DFT results

MgZnGa14 [Cmmm]
functional: r2SCAN meta-GGA
occupation n_3d per Zn atom: 10
DOS-weighted average of E − EF over occupied Zn 3d states: -7.78 eV
occupation n_4s per Ga atom: 1.3
DOS-weighted average of E − EF over occupied Ga 4s states: -5.35 eV
occupation n_4p per Ga atom: 1.9
DOS-weighted average of E − EF over occupied Ga 4p states: -4.41 eV

LaBi2O4Se [P4/mmm]
functional: r2SCAN meta-GGA
occupation n_5d per La atom: 1.1
DOS-weighted average of E − EF over occupied La 5d states: -2.98 eV
occupation n_4f per La atom: 0.2
DOS-weighted average of E − EF over occupied La 4f states: -1.76 eV
occupation n_6s per Bi atom: 1.7
DOS-weighted average of E − EF over occupied Bi 6s states: -8.70 eV

RbInAs2O7 [P-1]
functional: r2SCAN meta-GGA
occupation n_4s per As atom: 0.5
normalized first moment of the occupied As 4s projected density of states about the VBM: -8.21 eV
occupation n_4p per As atom: 1.2
normalized first moment of the occupied As 4p projected density of states about the VBM: -4.29 eV
occupation n_2p per O atom: 5.0
normalized first moment of the occupied O 2p projected density of states about the VBM: -1.94 eV

thorium nickel silicide (ThNiSi₃) [Cmmm]
functional: r2SCAN meta-GGA
occupation n_3p per Si atom: 2.7
DOS-weighted average of E − EF over occupied Si 3p states: -3.93 eV

Ta4SiC2P [P-6m2]
functional: r2SCAN meta-GGA
occupation n_5d per Ta atom: 4.0
DOS-weighted average of E − EF over occupied Ta 5d states: -4.10 eV
occupation n_3p per Si atom: 2.9
DOS-weighted average of E − EF over occupied Si 3p states: -3.48 eV
occupation n_2p per C atom: 3.3
DOS-weighted average of E − EF over occupied C 2p states: -5.25 eV

LaRhAl4Ge2 [P4/mmm]
functional: r2SCAN meta-GGA
occupation n_3p per Al atom: 2.0
DOS-weighted average of E − EF over occupied Al 3p states: -4.06 eV
occupation n_4s per Ge atom: 1.2
DOS-weighted average of E − EF over occupied Ge 4s states: -9.43 eV
occupation n_4p per Ge atom: 2.9
DOS-weighted average of E − EF over occupied Ge 4p states: -3.86 eV

CaPaAsO₂ [I4mm]
functional: r2SCAN meta-GGA
occupation n_6d per Pa atom: 2.0
normalized first moment of the occupied Pa 6d projected density of states about the VBM: -4.91 eV
occupation n_5f per Pa atom: 1.6
normalized first moment of the occupied Pa 5f projected density of states about the VBM: -2.93 eV
occupation n_4s per As atom: 1.6
normalized first moment of the occupied As 4s projected density of states about the VBM: -9.91 eV

calcium rhodium nitride (Ca₆Rh₂N) [P2₁/c]
functional: r2SCAN meta-GGA
occupation n_4d per Rh atom: 9.1
DOS-weighted average of E − EF over occupied Rh 4d states: -1.59 eV
occupation n_2p per N atom: 4.9
DOS-weighted average of E − EF over occupied N 2p states: -2.32 eV

C21H15BrOS [P-1]
functional: r2SCAN+rVV10
occupation n_3p per S atom: 4.0
normalized first moment of the occupied S 3p projected density of states about the VBM: -2.69 eV
occupation n_4p per Br atom: 5.0
normalized first moment of the occupied Br 4p projected density of states about the VBM: -2.84 eV

Cs₂Li₂GeO₄ [P1̄]
functional: r2SCAN meta-GGA
occupation n_5p per Cs atom: 5.9
normalized first moment of the occupied Cs 5p projected density of states about the VBM: -7.24 eV
occupation n_4s per Ge atom: 0.6
normalized first moment of the occupied Ge 4s projected density of states about the VBM: -5.78 eV
occupation n_4p per Ge atom: 1.0
normalized first moment of the occupied Ge 4p projected density of states about the VBM: -2.97 eV

CrSbS₃ [Pnma]
functional: r2SCAN+rVV10
occupation n_3d per Cr atom: 4.7
normalized first moment of the occupied Cr 3d projected density of states about the VBM: -2.22 eV
occupation n_5s per Sb atom: 1.8
normalized first moment of the occupied Sb 5s projected density of states about the VBM: -8.58 eV
occupation n_5p per Sb atom: 2.4
occupation n_3p per S atom: 4.6

Sc₆ON₂ [C2/m]
functional: r2SCAN meta-GGA
occupation n_3d per Sc atom: 1.7
DOS-weighted average of E − EF over occupied Sc 3d states: -1.92 eV
occupation n_2p per O atom: 5.0
DOS-weighted average of E − EF over occupied O 2p states: -6.72 eV
occupation n_2p per N atom: 4.2
DOS-weighted average of E − EF over occupied N 2p states: -4.39 eV